DFT results

Task: estimate the MACE-MPA-0+D3(BJ) (machine-learned potential) result for a nitrogen substitutional on selenium (next to 3 Mo) in MoWS2Se2 [#156] (1 in 8).
Answer: ΔE_sub 1.62 eV

Task: estimate the RPBE result for a silver substitutional on platinum (next to 2 Au and 10 Pt) in Pt3Au intermetallic [#65] (8.33% Ag).
Answer: mean density of states in a window of roughly ±0.4 eV centred on EF 0.986 states/eV per atom

Task: estimate the GGA-PBE result for a two-dimensional crystal of germanium diselenide.
Answer: lattice parameter a 3.709 angstrom and vertical height h between the lowest and highest atoms 3.071 angstrom

Q: What does GGA-PBEsol give for Nb5Se2S2 [#12]?
A: The volume is 17.4 Å3/atom.

Task: estimate the GGA-PBE result for BeAlGaO4 [P21/m].
Answer: volumetric mass density 3.626 g/cm³, nearest-neighbor distance averaged over all atoms 1.728 angstrom, lattice parameter a 7.681 angstrom, unit-cell parameter b 2.993 angstrom, unit-cell edge length c 7.727 angstrom and lattice angle β of the conventional cell 119.0 deg

Q: What does r2SCANh give for a silicon substitutional on antimony in SnBi2Sb2Te7 [#164] (16.7% Si) (remark: doubtful)?
A: The total spin moment per cell is 0.000 μ_B and the maximum atom-resolved spin moment is 0.000 μ_B.

Task: estimate the r2SCAN+rVV10 result for α-zirconium (11-20) [#194] (9.6 Å film) (remark: doubtful: it includes the strain energy of another functional's geometry).
Answer: surface formation energy 1.93 J m⁻²
As measured, Zr (α (hcp), P63/mmc) has a mean surface energy of 1.9 J/m².

Task: estimate the RPBE result for ordered Sn0.5Ge0.5O2 (100) [#113] (6.9 Å film).
Answer: CBM depth below vacuum 5.95 eV

Task: estimate the MACE-MPA-0 (machine-learned potential) result for a neutral vacant antimony site (site 5 of 5) in aluminum antimonide [#1] (30-atom cell, Sb-rich).
Answer: formation energy 0.94 eV

Q: What does GGA-PBEsol give for a neutral Si vacancy in β-Si3N4 [P63/m] (28-atom cell) (remark: doubtful: the moment doesn't fit the electron count, so bands are partly filled on this k-mesh)?
A: The total spin moment per cell is 3.728 μ_B and the maximum atom-resolved spin moment is 0.617 μ_B.

Task: estimate the RPBE result for a (11-20)-oriented surface of YAl2Si2 (yttrium aluminum silicide) [#164] (10.4 Å film).
Answer: DOS(EF) 0.288 states/eV per atom

Q: What does LAK give for the (110) surface of ScInN2 [P4/mmm] (11.4 Å film)?
A: The calculated minimum direct band gap is 1.313 eV.